First-principles data

With DD-RSH-CAM, we obtain for As at the Zn position in ordered ZnSe0.25S0.75 in P-43m, no. 215 (ordered phase of the alloy) a distance from the As atom to its nearest neighbour, S (charge +3) of 2.20 Å, a displacement of the As atom from the lattice site (charge +3) of 0.04 Å, a distance from the As atom to its nearest neighbour, S (charge +2) of 2.34 Å, a displacement of the As atom from the lattice site (charge +2) of 0.03 Å, a distance from the As atom to its nearest neighbour, S (charge +1) of 2.46 Å and a displacement of the As atom from the lattice site (charge +1) of 0.16 Å.